Computed values

At the DFT-PBEsol level, Ni2OTe (P4/mmm) (remark: not the ground state) shows a mean density of states in a window of roughly ±0.2 eV centred on EF of 0.876 states/eV per atom, an average Fermi velocity of 4.282 10⁵ m/s, a spin polarization near EF of -15.39 % and a highest spin magnetic moment among all atomic sites of 0.696 Bohr magnetons.
According to DFT-PBEsol, MoNbW2 (P2/m) (+2% (001) biaxial strain, out-of-plane dimension fixed) has a mean density of states in a window of roughly ±0.2 eV centred on EF of 0.431 states/eV per atom, an average Fermi velocity of 7.422 10⁵ m/s, a strain energy of 23.26 meV per atom and a half-trace of the in-plane stress tensor (compression negative) of 11.39 GPa.
According to r²SCAN+D3(BJ), Li2NF (P-6m2) (at 15 GPa) has a mean density of states in a window of roughly ±0.2 eV centred on EF of 0.091 states/eV per atom.
According to DFT-PBE, half-Heusler MgPtSb has a mean density of states in a window of roughly ±0.2 eV centred on EF of 0.428 states/eV per atom, an average Fermi velocity of 7.731 10⁵ m/s, a polarization-averaged intraband plasma energy of 5.931 eV and a ⟨ρλ⟩ (orientational average) of 11.99 10⁻¹⁶ Ω m².
At the DFT-PBEsol level, Heusler Co2GeZn (8 GPa) shows a mean density of states in a window of roughly ±0.2 eV centred on EF of 0.736 states/eV per atom and an average Fermi velocity of 2.611 10⁵ m/s.
At the DFT-PBEsol level, C4Ta2WZr (Cmmm) ((010) plane strained biaxially by +2%) shows a mean density of states in a window of roughly ±0.2 eV centred on EF of 0.324 states/eV per atom.
According to DFT-r2SCAN, Al2Cu (C2/m) has a mean density of states in a window of roughly ±0.2 eV centred on EF of 0.263 states/eV per atom.
At the DFT (LDA) level, C2GeSi2Sn (Cm) (+1.5% (100) biaxial strain, out-of-plane dimension fixed) shows a mean density of states in a window of roughly ±0.2 eV centred on EF of 0.086 states/eV per atom, a strain energy of 6.607 meV per atom and a half-trace of the in-plane stress tensor (compression negative) of 4.695 GPa.
According to SCAN, C4GePb3 (R3m) has a mean density of states in a window of roughly ±0.2 eV centred on EF of 0.157 states/eV per atom.
According to DFT-PBE, Mn (elemental manganese) (Fm-3m) has a mean density of states in a window of roughly ±0.2 eV centred on EF of 1.418 states/eV per atom and an average Fermi velocity of 4.163 10⁵ m/s.
At the DFT-PBEsol level, V2NiGaN (P4/mmm) (on the lattice of Mn2NiGaN) shows a mean density of states in a window of roughly ±0.2 eV centred on EF of 0.492 states/eV per atom and a highest spin magnetic moment among all atomic sites of 0.000 Bohr magnetons.
According to LAK, HfSnTe4 (P-4m2) has a mean density of states in a window of roughly ±0.2 eV centred on EF of 0.393 states/eV per atom.